DFT results

compound, space group, method, remark, theoretical bandgap energy [eV]
InCe2S5, "Pbam, #55", HSE06, -, 0.5
Cs2AuNbS4, Fddd, HSE06, -, 2.5
HgZnSn2Sb4, I-4, HSE06, -, 0.0
MnKCs2As2, "Ibam, #72", HSE06, -, 0.0
CsHg3Cl7, C2/m, HSE06, -, 3.5
CaPO3, "P2_1/c, #14", HSE06, -, 7.0
Na2TaPN4, I-4, HSE06, -, 4.1
HfK2Se3, "Cmcm, #63", HSE06, -, 2.2
HfAg2TeO6, "Fm-3m, #225", HSE06, -, 3.3
C2H10F10N2Np2, "C2/c, #15", HSE06, -, 3.8
Au5Pd6V, "Cmmm, #65", HSE06, -, 0.0
GaPdSb, "F-43m, #216", HSE06, -, 0.0
Cu2GeSiAs4, "I-4, #82", HSE06, -, 0.0
Al2YCeO6, "Imm2, #44", HSE06, -, 3.5
Sc3DyLi4Se8, "R-3m, #166", HSE06, 4f levels left out, 2.1
K2VAs2, Ibam, r2SCAN+rVV10, -, 0.2
Al6Sr13Ge8O, "C2/m, #12", HSE06, -, 0.0
C18H26Cl2N2, "P-1, #2", HSE06, -, 3.4
CsCr5Te8, C2/m, HSE06, -, 0.0
Sc2Br3, "C2/m, #12", HSE06, -, 1.1
MnCaNaCl5, "C2/c, #15", HSE06, -, 5.8
InNb3S6, P63/mcm, HSE06, -, 0.0
Ba3WO6, P1, HSE06, -, 4.4
Ca2K3H7, "I4/mmm, #139", HSE06, -, 4.4
W3Se4S2, "P-6m2, #187", HSE06, -, 1.1
RhGaCoS4, "P4_122, #91", r²SCAN, -, 0.0
SrBa3Ge2O8, "P-3m1, #164", HSE06, -, 5.8
Nb3RuS6, "P6_322, #182", HSE06, -, 0.0
CdPb2O2I2, "C2/m, #12", HSE06, -, 3.0
Sc5MgAg3, P63/mcm, r²SCAN, -, 0.0
C10H8O6Zn, "C2/c, #15", HSE06, -, 3.4
Cs4HTeBr, "I4mm, #107", HSE06, -, 2.8